GGA-PBEsol run on K4Au4Se7S [Imm2, orthorhombic] finished: enthalpy of formation = -0.57 eV per atom
r²SCAN run on BPSe4 [I-4, tetragonal] finished: enthalpy of formation = -0.14 eV per atom
LDA run on Ag3HfF7 [Cm] (remark: doubtful: it includes the strain energy of another functional's geometry) finished: enthalpy of formation = -2.33 eV per atom
MACE-MPA-0+D3(BJ) (machine-learned potential) run on IrSb2 [P2_1/c, monoclinic] finished: enthalpy of formation = -0.41 eV per atom
SevenNet-0 (machine-learned potential) run on PdAu4Al [Amm2] (remark: doubtful: it relaxed to a cell whose proportions differ from the given one's by over 8%) finished: enthalpy of formation = -0.28 eV per atom
vdW-DF-cx run on ScInCr2O8 [P-3m1, trigonal] (remark: doubtful: it includes the strain energy of another functional's geometry) finished: enthalpy of formation = -2.22 eV per atom
LDA run on CoTaNbSe6 [Cm, monoclinic] (remark: doubtful: it includes the strain energy of another functional's geometry) finished: enthalpy of formation = -0.60 eV per atom
revTPSS run on Pb2HgO2Cl2 [C2/m, monoclinic] (remark: doubtful: it includes the strain energy of another functional's geometry) finished: enthalpy of formation = -1.01 eV per atom
optB86b-vdW run on Mg2Sc2Pd5Pt7 [I-42m] (remark: doubtful: it includes the strain energy of another functional's geometry) finished: enthalpy of formation = -0.77 eV per atom
GGA-PBEsol run on Ti3Pd7 [C2/m, monoclinic] finished: enthalpy of formation = -0.65 eV per atom
MS-B86bl run on Nb5S4 [I4/m, tetragonal] (remark: doubtful: it includes the strain energy of another functional's geometry) finished: enthalpy of formation = -0.84 eV per atom
HSE06 run on Cs3RbKNaAs2 [P3m1, trigonal] finished: enthalpy of formation = -0.33 eV per atom
r²SCAN run on Cd2SnGeP4 [I-4, tetragonal] finished: enthalpy of formation = -0.16 eV per atom
HSE06 run on InAl2Sb3 [Cc, monoclinic] finished: enthalpy of formation = -0.27 eV per atom
rVV10 run on WMoS2Te2 [P2/m, monoclinic] finished: enthalpy of formation = -0.43 eV per atom
SevenNet-0 (machine-learned potential) run on Ba3IrO7 [P4/mbm, tetragonal] finished: enthalpy of formation = -1.80 eV per atom
r2SCAN-L run on Ta2WS5Se [Cm, monoclinic] (remark: doubtful: it includes the strain energy of another functional's geometry) finished: enthalpy of formation = -1.03 eV per atom
GGA-PBEsol run on Ti9Al4Ga2 [Cm, monoclinic] finished: enthalpy of formation = -0.33 eV per atom
HSE06 run on TiW2NbO8 [Cmmm, orthorhombic] (remark: doubtful: it includes the strain energy of another functional's geometry) finished: enthalpy of formation = -2.32 eV per atom
LDA run on PtAuCuIn [I-4m2, tetragonal] (remark: doubtful: it includes the strain energy of another functional's geometry) finished: enthalpy of formation = -0.22 eV per atom
PET-OMat-S (machine-learned potential) run on NbW3S8 [R-3m] (remark: doubtful: it includes the strain energy of another functional's geometry) finished: enthalpy of formation = -0.64 eV per atom
LDA run on YScN2 [I4_1/amd, tetragonal] (remark: doubtful: it includes the strain energy of another functional's geometry) finished: enthalpy of formation = -2.13 eV per atom
r2SCAN+D3(BJ) run on PtNiS4 [P2/m, monoclinic], two-dimensional structure, 1 monolayer finished: enthalpy of formation = -0.34 eV per atom
r²SCAN run on TaNb5Al7 [R3m, rhombohedral] finished: enthalpy of formation = -0.38 eV per atom
SOGGA11 run on Zr3Co8In [P3m1, trigonal] (remark: doubtful: it includes the strain energy of another functional's geometry) finished: enthalpy of formation = -0.25 eV per atom
r²SCAN run on Ti4Co3NiSi4 [Pm] finished: enthalpy of formation = -0.79 eV per atom
LDA run on GeSb2SeTe3 [Pm, monoclinic] (remark: doubtful: it includes the strain energy of another functional's geometry) finished: enthalpy of formation = -0.11 eV per atom
rev-vdW-DF2 run on rock salt BaO [Fm-3m, cubic] finished: enthalpy of formation = -2.78 eV per atom [observed: formation enthalpy = -554 kJ/mol (298 K)]
TM run on 2H-SrNiO3 finished: enthalpy of formation = -1.85 eV per atom
r²SCAN run on V5Ir4Pt [P4/mmm, tetragonal] finished: enthalpy of formation = -0.57 eV per atom
PET-OMAD-S (machine-learned potential) run on Y4AuCu2Zn [R-3m, rhombohedral] finished: enthalpy of formation = -0.42 eV per atom
r2SCAN+SOC run on CuPtSb [F-43m, cubic] (remark: doubtful: it includes the strain energy of another functional's geometry) finished: enthalpy of formation = -0.22 eV per atom